{"compound": "Mo3Ge", "space_group": "Pm-3m", "method": "PBEsol+SOC", "electronic density of states near the Fermi level (within about 0.2 eV) [states/eV per atom]": 0.913}
{"compound": "Ru2IrCo3Ni2", "space_group": "Pmmm", "method": "OFR2", "electronic density of states near the Fermi level (within about 0.2 eV) [states/eV per atom]": 1.080, "degree of spin polarisation around EF [%]": -7.56, "largest local magnetic moment (spin contribution) [μ_B]": 1.692}
{"compound": "NScZr2", "space_group": "P63/mmc", "method": "PBEsol", "electronic density of states near the Fermi level (within about 0.2 eV) [states/eV per atom]": 1.124}
{"compound": "In4IrLu5", "space_group": "P4/mmm", "method": "r2SCAN", "electronic density of states near the Fermi level (within about 0.2 eV) [states/eV per atom]": 0.576}
{"compound": "CaCl6Rh", "space_group": "R-3", "system": "+1.12% [0001]/[11-20] shear strain", "method": "r2SCAN", "electronic density of states near the Fermi level (within about 0.2 eV) [states/eV per atom]": 0.804, "strain energy [meV per atom]": 0.181, "shear stress component [GPa]": 0.220}
{"compound": "AuLi4", "space_group": "I4/m", "method": "r2SCAN", "electronic density of states near the Fermi level (within about 0.2 eV) [states/eV per atom]": 0.338, "arithmetic mean of the Voigt and Reuss shear moduli [GPa]": 11.95, "Hill-averaged Young's modulus [GPa]": 31.66, "elastic stiffness constant C11 [GPa]": 43.67, "elastic stiffness constant C12 [GPa]": 21.92, "elastic stiffness constant C13 [GPa]": 23.46}
{"compound": "NiAs-type NbS", "space_group": "P63/mmc", "method": "LDA", "electronic density of states near the Fermi level (within about 0.2 eV) [states/eV per atom]": 0.640, "mean Fermi velocity ⟨vF⟩ [10⁵ m/s]": 5.287}
{"compound": "Al5Ni3Pt2", "space_group": "P4/mmm", "method": "PBEsol", "electronic density of states near the Fermi level (within about 0.2 eV) [states/eV per atom]": 0.389}